Calculated properties

W₂Si₃As₃S₄ [No. 147]
functional: r2SCAN+D4
total magnetic moment per atom: 0.0 Bohr magnetons per atom

Hf9Ti2Sn5O32 [P2]
functional: r2SCAN meta-GGA
total magnetic moment per atom: 0.0 Bohr magnetons per atom

ScMnCo₄Al₂ [No. 123]
functional: DFT (PBEsol)
total magnetic moment per atom: 0.5 Bohr magnetons per atom

NiMn₄N₅ [No. 166]
functional: r2SCAN meta-GGA
total magnetic moment per atom: 0.0 Bohr magnetons per atom

Hf₄B₄BiS [No. 187]
functional: r2SCAN meta-GGA
total magnetic moment per atom: 0.0 Bohr magnetons per atom

FeMo₃S₄ [No. 2]
functional: r2SCAN meta-GGA
total magnetic moment per atom: 0.0 Bohr magnetons per atom

Mg2Zr3N5 [I4/mmm]
functional: r2SCAN+rVV10
total magnetic moment per atom: 0.0 Bohr magnetons per atom

La₂NiGe₆ [No. 64]
functional: r2SCAN meta-GGA
total magnetic moment per atom: 0.0 Bohr magnetons per atom

Os₂Si [No. 225]
functional: r2SCAN meta-GGA
total magnetic moment per atom: 0.0 Bohr magnetons per atom

BeGeN2 [Pmc21]
functional: HSEsol
total magnetic moment per atom: 0.0 Bohr magnetons per atom

ZnGa2GeN4 [Pmc21]
functional: r2SCAN meta-GGA
total magnetic moment per atom: 0.0 Bohr magnetons per atom

cadmium metasilicate [No. 88]
functional: r2SCAN meta-GGA
total magnetic moment per atom: 0.0 Bohr magnetons per atom

BeBO3 [P21/c]
functional: r2SCAN meta-GGA
total magnetic moment per atom: 0.0 Bohr magnetons per atom

zinc perrhenate [No. 164]
functional: optB86b-vdW
total magnetic moment per atom: 0.0 Bohr magnetons per atom

Ag₂HgGeTe₃S [No. 8]
functional: r2SCAN+rVV10
total magnetic moment per atom: 0.0 Bohr magnetons per atom

TlPb2LaSnSe4S [R3m]
functional: r2SCAN meta-GGA
total magnetic moment per atom: 0.0 Bohr magnetons per atom

HfTaZnGa4Si [Pmm2]
functional: r2SCAN meta-GGA
total magnetic moment per atom: 0.0 Bohr magnetons per atom

KTaO₂ [No. 194]
functional: r2SCAN meta-GGA
total magnetic moment per atom: 0.0 Bohr magnetons per atom

Ca₃LaV₄O₁₂ [No. 204]
functional: r2SCAN meta-GGA
total magnetic moment per atom: 0.0 Bohr magnetons per atom

SrRh₂P₂ [No. 139]
functional: r2SCAN meta-GGA
total magnetic moment per atom: 0.0 Bohr magnetons per atom

Ba₃Al₈SnTe₁₆ [No. 5]
functional: r2SCAN meta-GGA
total magnetic moment per atom: 0.0 Bohr magnetons per atom

PdIBr [No. 92]
functional: r2SCAN meta-GGA
total magnetic moment per atom: 0.0 Bohr magnetons per atom

BeAl2SiP4 [I-4]
functional: r2SCAN meta-GGA
total magnetic moment per atom: 0.0 Bohr magnetons per atom

GaGe₂Bi [No. 122]
functional: r2SCAN+rVV10
total magnetic moment per atom: 0.0 Bohr magnetons per atom